First-principles data

Y<sub>2</sub>Mg<sub>7</sub> (space group Cmcm) / r²SCAN / mean Bader charge (Y) 1.17 e